Simulation summary

compound & system & method & remark & result \\
\hline
HfO2:In (Pca2₁, 6.25% cation-site substitution, 1.56% of O sites vacant for charge balance) & (111) film, 0% biaxial strain, one Hf30In2O63 SQS & r2SCAN meta-GGA & not checked against measurements & a 5.255 Å; lattice constant b 5.040 Å; c-axis lattice parameter 5.074 Å \\
gaseous CH3Cl & name: chloromethane & binary-encounter-Bethe (BEB) theory on Hartree-Fock orbitals with an ωB97M-V threshold & not checked against measurements & E(σ_max) for electron-impact ionization 71 eV \\
amorphous InGaZnO4 (cooled at 3 K/ps) & O atom (bonded to 1 In and 2 Ga; 3.89 Å from the defect) at an O vacancy (charge 0; the missing O was bonded to 1 In, 1 Ga and 1 Zn; nearest metals In at 1.7 Å, Zn at 2.0 Å, Ga at 2.1 Å, Zn at 2.8 Å and Ga at 3.1 Å) & r2SCAN meta-GGA & not checked against measurements; a learned potential made the glass; it may ionize in a larger cell; with the core hole its sign may differ & O 1s binding energy shift in the initial-state approximation, relative to the O mean in the pristine film 0.34 eV; initial-state O 1s core-level binding energy shift relative to the same atom in the defect-free structure 0.08 eV \\
the gas-phase reaction SnH2F2 → SnH2F + F & - & a collision-limit estimate on PBE0-D3(BJ) & not checked against measurements & log₁₀ of the upper-bound high-pressure-limit rate coefficient in s⁻¹ at 200 °C -35.5; log₁₀ of the upper-bound high-pressure-limit rate coefficient in s⁻¹ at 300 °C -26.3; log₁₀ of the upper-bound high-pressure-limit rate coefficient in s⁻¹ at 400 °C -19.8 \\